DFT results

r2SCAN+rVV10 with spin–orbit coupling run on N on S's site in free-standing monolayer WS2 (2H) under 2% biaxial tension (remark: such values missed their lab check) finished: transition level above valence band (+1/0) = -0.16 eV, transition level below conduction band (+1/0) = 1.58 eV, transition level relative to the vacuum level (+1/0) = -5.95 eV, transition level above valence band (0/-1) = 0.76 eV, transition level below conduction band (0/-1) = 0.66 eV, transition level relative to the vacuum level (0/-1) = -5.03 eV
HSE06 on r2SCAN geometries run on amorphous InGaZnO4 of low density (5.53 g/cm³), O atom (bonded to 1 Ga and 2 Zn; 3.62 Å from the defect) at an O vacancy holding two H (charge +2; as one H on metal and a hydroxyl; the missing O was bonded to 2 In and 2 Zn; nearest metals In at 1.9 Å, In at 2.1 Å, Zn at 2.4 Å, Zn at 3.1 Å and Ga at 3.6 Å) (remark: such values missed their lab check; a learned potential made the glass; the sign means little, as η is near 1) finished: quadrupole coupling C_Q of ¹⁷O = -4.11 MHz
B2GP-PLYP-D3(BJ)//ωB97X-D3(BJ) run on the gas-phase dissociation TeOF2 → TeOF + F (remark: not checked against measurements) finished: bond dissociation energy at 0 K = 4.07 eV
r2SCAN+rVV10 run on a free-standing (110) film of 6 cation layers cut from tetragonal (P42/nmc) HfO2, indexed on a 3.6 × 3.6 × 5.2 Å cell, with 1 × (O replaced by 2 Cl) on each face per 26 Å² cell (remark: not checked against measurements; the film left that phase as it relaxed, and what it became depends on the search) finished: mean bond length of Cl bound to 1 cation (at the surface) = 2.38 Å, mean Bader charge of Cl bound to 1 cation (at the surface) = -0.59 e, mean bond length of Cl bound to 2 cations (at the surface) = 2.54 Å, mean Bader charge of Cl bound to 2 cations (at the surface) = -0.67 e, mean bond length of O bound to 2 cations (at the surface) = 1.92 Å, mean Bader charge of O bound to 2 cations (at the surface) = -1.16 e
GGA-PBEsol run on Ge(100)-(2×1)-H phase with all dimers doubly occupied as H–Ge–Ge–H, band of the antisymmetric deformation of CH3 bonded to C (mixed with the scissor of CH2 bonded to C and N; 5 modes per cell) at the reacting site after the step Ge-H* + Hf(NEtMe)4 → Ge-Hf(NEtMe)3* + HNEtMe, cell area 1.3 nm² (remark: not checked against measurements; the product may have lower forms) finished: infrared intensity (per cell, field normal to the surface) = 13 km/mol
ωB97M-V//ωB97X-D3(BJ) run on the gas-phase dissociation RhOBr⁻ → RhBr⁻ + O (remark: not checked against measurements; unsure, as CCSD(T) disagrees) finished: dissociation energy at 0 K = 4.96 eV
transition-state theory on ωB97M-V//r2SCAN+rVV10 with a CCSD(T) cluster correction run on alpha-cristobalite SiO2 (101) surface, single silanol coverage 4.9 /nm², reaction O-SiH3* + H2O → O-SiH2(OH)* + H2 (co-reactant's ligand exchange; following O-H* + SiH3(NiPr2) → O-SiH3* + HNiPr2; the grafted Si is bonded to one O of the surface), 1.63 nm² surface cell (remark: r2SCAN+rVV10 missed its lab check on barriers) finished: log10 of the rate of crossing the barrier in s⁻¹ (from the gas at 1 Torr, per free site, 100 °C) = -11.6, log10 of the rate of crossing the barrier in s⁻¹ (from the gas at 1 Torr, per free site, 200 °C) = -9.3, log10 of the rate of crossing the barrier in s⁻¹ (from the gas at 1 Torr, per free site, 300 °C) = -7.7, log10 of the rate of crossing the barrier in s⁻¹ (from the gas at 1 Torr, per free site, 400 °C) = -6.7, log10 of the rate constant of crossing the barrier in s⁻¹ (from the adsorbed state, 100 °C) = -8.4, log10 of the rate constant of crossing the barrier in s⁻¹ (from the adsorbed state, 200 °C) = -4.4
RPBE//rev-vdW-DF2 run on the reaction SiClF* → SiF* + Cl* on Ru/Si-terminated CsCl-type RuSi(110) (remark: not checked against measurements) finished: reaction energy (each species adsorbed separately) = 0.65 eV